Simulation summary

triclinic K7GdO5 (P1) was studied in r2SCAN (remark: the magnetic order is undecided), where its largest atomic moment equals 6.80 μB, its magnetisation equals 0.29 T and its lead of parallel spins over the best other order equals 0.0 meV per magnetic atom. Within r2SCAN, rhombohedral GaAlO3 (R3c) is found to have a binding energy of a hydrogen-like donor of 43.58 meV, an orbital radius of a hydrogen-like donor of 13.7 Å and a static permittivity that screens a point charge of 11.9. KVO2(SeO3) (P21/c) was studied in r2SCAN, where its net moment equals 0.00 μB per atom. The (001) surface of Li2Nb8Rh7Pt2 (I4/mmm) was studied in r2SCAN+rVV10, where its work function equals 3.17 eV. Within PBE, H2N–Si(O)–O–Si(NH)–OH dimers is found to have a strain and crowding energy of 1.00 eV per dimer and an ionisation energy of 4.73 eV. monoclinic Nb3Sn8 (C2/c) (NM calculation) was studied in r2SCAN+rVV10, where its energy of formation equals -0.07 eV per atom. Within r2SCAN, rhombohedral MgAl2O4 (R-3m) is found to have a net moment of 0.00 μB per atom. Within HSE06, Li2CN2 (I4/mmm) is found to have a calculated least direct gap of 4.92 eV.